Calculated properties

WC gives cubic Cd₃GeN in Pm3̄m, cubic (lattice fixed to that of Mg₃GeN) a mean density of states in a window of roughly ±0.2 eV centred on E_F of 0.400 states/eV per atom.
r2SCAN+rVV10 predicts that cubic RhSn₂ in Fm3̄m, cubic (biaxial ε_∥ = +1%, (001) plane) has a mean density of states in a window of roughly ±0.2 eV centred on E_F of 0.362 states/eV per atom, a mean carrier speed at the Fermi energy of 8.844 10⁵ m/s, a total energy per atom referenced to zero strain of 1.931 meV per atom and a mean biaxial stress (tension positive) of 1.547 GPa.
r2SCAN+SOC predicts that tetragonal Y₃Mg₂In in P4/mmm, tetragonal has a mean density of states in a window of roughly ±0.2 eV centred on E_F of 0.908 states/eV per atom.
r2SCAN+rVV10 gives Ni3AgN in Pm-3m (-3% biaxial strain in the (001) plane) a mean density of states in a window of roughly ±0.2 eV centred on E_F of 0.693 states/eV per atom, a spin polarisation of the electronic states near the Fermi level of -46.77 % and a largest local spin magnetic moment μ_spin of 0.366 μ_B.
rMS-RPBEl predicts that hexagonal TiTe₂ in P6₃mc, hexagonal has a mean density of states in a window of roughly ±0.2 eV centred on E_F of 0.452 states/eV per atom.
DFT-PBEsol predicts that AlB2-type HfB₂ (+2% strain applied along the [11̄00] axis) has a mean density of states in a window of roughly ±0.2 eV centred on E_F of 0.099 states/eV per atom, a total energy per atom referenced to zero strain of 6.821 meV per atom and a stress along the uniaxial loading direction (positive for tension) of 11.01 GPa.
DFT (LDA) predicts that rhombohedral Pd₂CuSn₄ in R3̄m, rhombohedral (at 3 gigapascals) has a mean density of states in a window of roughly ±0.2 eV centred on E_F of 0.360 states/eV per atom.
OFR2 gives Mn5Si in Cmmm (at 4 GPa) a mean density of states in a window of roughly ±0.2 eV centred on E_F of 1.093 states/eV per atom, a spin polarisation of the electronic states near the Fermi level of 38.14 % and a largest local spin magnetic moment μ_spin of 2.215 μ_B.